Calculated properties

| Compound | Space group | Method | Result |
|---|---|---|---|
| Pb₂TlCs₂F₇ | C2/m | DFT (r2SCAN) | density-of-states mass of conduction electrons 2.1 m0; effective DOS N_c (T = 300 K) 7.6e+19 cm⁻³; spacing of the two lowest CBs 0.48 eV; m_h 1.2 m0; m_h* (DOS) 1.2 m0; effective DOS N_v (T = 300 K) 3.5e+19 cm⁻³ |
| Cu₃SrBa₂F₁₄ | C2/c | DFT (r2SCAN) | shear modulus 27.7 GPa; Young's modulus 73.2 GPa; Poisson ratio 0.32; volumetric mass density 5.01 g/cm3; K 67.2 GPa; Ranganathan–Ostoja-Starzewski anisotropy index 0.09 |
| AcHSe | P6₃/mmc | DFT (r2SCAN) | hole effective mass in the ab plane 1.4 m0; hole effective mass along the c axis 1.9 m0 |
| IrMn₈Mo₃ | P3m1 | DFT (r2SCAN) | largest local spin moment inside an integration sphere 2.89 μ_B |